First-principles data

c-In₂O₃, Ag(In), lowest-energy configuration for each charge state by DD-r2SCAN (remark: not checked against measurements) -> relaxation volume ΔV_rel of the +1 charge state, Fermi energy at the valence band edge -2.3 Å^3, relaxation volume ΔV_rel of the +1 charge state, Fermi energy at the conduction band edge 3.4 Å^3
rutile GeO₂ in #136, Hf(Ge)-Va(Ge) pair, in the lowest-lying minimum on its diffusion path by HSE06 hybrid DFT (remark: a rival form or path lies close; not checked against measurements) -> relaxation volume ΔV_rel of the -4 charge state, Fermi energy at the valence band edge 21.5 Å^3, relaxation volume ΔV_rel of the -4 charge state, Fermi energy at the conduction band edge -12.3 Å^3
TiTaN₂ in #141, V_N–O complex, O environment Ta_3Ti_3N_2 by r2SCAN meta-GGA (remark: the real crystal is probably full of vacancies, unlike this ideal one; rough, from a coarse k-mesh) -> relaxation volume 1.8 Å^3
β-Ga₂O₃ in #12, Cl(O)-Zn(Ga) pair, lowest-energy configuration for each charge state by DD-r2SCAN (remark: not checked against measurements) -> relaxation volume in charge state 0 10.8 Å^3, rate of change of formation energy with (001) in-plane biaxial tensile strain at charge 0 -161 meV/%, slope of defect formation energy vs. axial tensile strain, uniaxial stress in the [100] direction, q = 0 -22 meV/%
zincblende BAs, Be(B)-Va(As) pair, lowest-energy configuration for each charge state by DD-r2SCAN (remark: not checked against measurements) -> relaxation volume in charge state 0 -2.0 Å^3, rate of change of formation energy with (001) in-plane biaxial tensile strain at charge 0 27 meV/%, minimum ∂E_form/∂ε over orientations, uniaxial tension along [110] with lateral relaxation, charge state 0 -12 meV/%, highest slope of formation energy vs. tensile strain among defect orientations, uniaxial stress along [110], charge 0 39 meV/%
Pd in #225, vacancy-trapped fluorine, F coordinated by 12 Pd by r2SCAN meta-GGA (remark: run without spin, though r2SCAN would give the crystal moments; rough, from a coarse k-mesh) -> relaxation volume -2.7 Å^3
Al₃Y in #194, Nᵢ-Va(Al) pair, in a hole beside the vacant site by r2SCAN meta-GGA -> defect relaxation volume (288-site supercell) 0.5 Å^3, d_min(defect–Al) 1.87 Å, offset of the N atom from the centre of the vacant lattice site 2.75 Å, net atomic charge of the N defect atom from Bader analysis -2.25 e
Mo₂C in #60, V_Mo–O complex, O with 5 Mo and 2 C neighbors by r2SCAN meta-GGA (remark: rough, from a coarse k-mesh) -> relaxation volume 1.0 Å^3